Computed values

## CrB-type ScSi (space group Cmcm), +1% biaxial strain in the (100) plane
r²SCAN results
longest Sc–X distance (X = first-shell neighbor): 2.962 angstrom
strain along the (100) plane normal: -0.664 %

## FeGe2 (space group I4/mcm), +3% uniaxial strain along [100]
PBEsol+DMFT results
largest persistent d-electron local moment in the paramagnet: 1.018 μB
max. instantaneous d moment: 1.943 μB
m*/m_band: 2.841